compound, symmetry, case, functional, remark, result
"H₂ on bare NiSi(010), Miller indices referred to the Pnma cell with b as the short axis", -, "coverage 0.89 per nm², intact", r2SCAN+rVV10, "the thin slab distorts; the surface is metastable, as it has a lower form", Bader net charge on the adsorbed molecule or its fragments -0.03 e; change in surface work function due to the adsorbate -0.22 eV
hexagonal Rh₂Al₅, No. 194, -, optB88-vdW//rev-vdW-DF2, -, ΔE_f -0.75 eV per atom
lutetium-doped wurtzite AlN (50% of cation sites), -, "stress-free, one quasi-random Al24Lu24N48 cell, single domain", r2SCAN+rVV10, this method missed its lab check, "piezoelectric modulus d33 40.2 pm/V; piezoelectric modulus d31 -16.0 pm/V; piezoelectric modulus d15 -1.8 pm/V; effective d33,f of a film clamped by its substrate, along c 16.02 pm/V"
elemental silicon, -, "Rh(Si), in its lowest form at each charge", r2SCAN, -, "charge-state +1 relaxation volume, Fermi level pinned to the valence band edge -3.1 Å³; relaxation volume (charge state +1, electron reservoir at the CBM) -5.9 Å³; strain derivative of the defect formation energy, dE_f/dε, for biaxial tension in the (001) plane, q = +1, E_F at the VBM 24 meV/%; strain sensitivity of the charged-state formation energy at the VBM, q = +1, uniaxial tensile stress along [110], signed per unit tensile strain 11 meV/%"
bare bixbyite In2O3(111), -, "ligand transfer O* + BF3 → O-BF2* + F*, which hands F to a top In atom (originally bonded to 5 O), 1.78 nm² cell", transition-state theory on RPBE//r2SCAN+rVV10, not checked against measurements; the ligand ends on another atom, "log10 of the unimolecular rate constant in s⁻¹ at 150 °C, adsorbed state to transition state 10.9; log10 of the unimolecular rate constant in s⁻¹ at 250 °C, adsorbed state to transition state 11.5; log10 of the unimolecular rate constant in s⁻¹ at 350 °C, adsorbed state to transition state 11.8"
InGaZnO₄ in the amorphous phase, -, "Zn atom (bonded to 5 O; to 4 O without the defect; 2.65 Å from the defect) at interstitial H (charge -1; as a hydroxyl; nearest metals Zn at 2.1 Å, Ga at 2.4 Å, In at 2.5 Å, Zn at 2.6 Å and Zn at 2.7 Å)", r2SCAN, "not checked against measurements; a learned potential made the glass; metals trap two of the electrons, and in HSE06 such forms are almost never as stable as charge +1; includes a lasting rearrangement of the glass; without the cell's charged background, about 0.2 eV higher per unit of positive charge; with the core hole its sign may differ", "initial-state ΔBE(Zn 1s) vs. the Zn mean in the defect-free film 0.03 eV; Zn 1s binding energy shift without final-state effects, relative to the same atom in the absence of the defect 0.27 eV"
the gas-phase dissociative electron attachment e⁻ + MnCl(CO)2 → Mn(CO)2⁻ + Cl, -, -, CCSD(T)//ωB97X-D3(BJ), not checked against measurements; a ground state's spin is unsure, thermochemical threshold at 0 K 3.65 eV
substitutional Cl on the Ni site at the Σ3 (111)[11̄0] symmetric tilt grain boundary in NiSi₂ (fluorite structure), -, one solute atom per 0.88 nm², RPBE, not checked against measurements; the solute relaxes over 1 Å off that site, energy of the solute at its most stable segregation site minus that on a substitutional site in bulk NiSi₂ -2.58 eV
amorphous Si3N4 with 4.3 NH2 and 4.3 NH per nm², -, "HfCl4 adsorbed on a full inhibitor layer of benzotriazole (bound by benzotriazole + NH2* → C6H4N3* + NH3; 3.4 per nm²), less one molecule per cell,, 1.16 nm² cell", r2SCAN+rVV10, one patch of a glass that a learned potential made; the slab has a lower form, "shortest Cl–H distance between the molecule and the surface (Cl in the molecule, H in the surface) 2.43 Å; shortest Hf–N distance between the molecule and the surface (Hf in the molecule, N in the surface) 2.54 Å; minimum Hf(molecule)–N(inhibitor) distance 2.23 Å; h(Hf) of the precursor above the uppermost heavy atom of the unperturbed layer -3.3 Å; total Bader charge of the adsorbed molecule -0.14 e"
the gas-phase dissociative ionization e⁻ + SnF(NH2) → Sn(NH2) + F⁺ + 2 e⁻, -, -, ωB97M-V//ωB97X-D3(BJ), not checked against measurements, thermochemical threshold at 0 K 22.67 eV
gas-phase reaction Rh(EtCp)(chd) → Rh(cyclo[CH2CHCHCHCHCH]) + cyclo[C(CH2CH3)CHCH2CHCH], -, "chd: 1,3-cyclohexadiene", transition-state theory on CCSD(T)//PBE0-D3(BJ) with Lindemann falloff, "the same calculation in ωB97M-V missed its lab check on main-group rates; the saddle lies below the separated products; a ground state's spin is unsure; a bond opens before this saddle, over an unknown barrier", decadic logarithm of the maximum rate coefficient in s⁻¹ at 300 °C in 100 Pa of N₂ -14.4
gas-phase DEA reaction CrOCl + e⁻ → CrCl⁻ + O, -, -, PBE0-D3(BJ)//ωB97X-D3(BJ), not checked against measurements; a ground state's spin is unsure, thermochemical threshold at 0 K 3.49 eV